First-principles data

crystal; case; functional; remark; O 1s binding energy (referenced to the vacuum level of the adsorbate-free surface, calibrated to one measured line) [eV]
β-Si3N4(0001) with 6.0 OH and 6.0 NH per nm²; "surface O atom (bonded to H and Si, and to In of the adsorbate; donating an H bond to N; level with the adsorbate-free surface's top heavy atom) beside intact adsorbed InMe3, coverage 0.67 per nm²"; r²SCAN ΔSCF on r²SCAN+rVV10 geometries; "its lab check passed, but had no case like this; the surface is metastable, as it has a lower form"; 538.06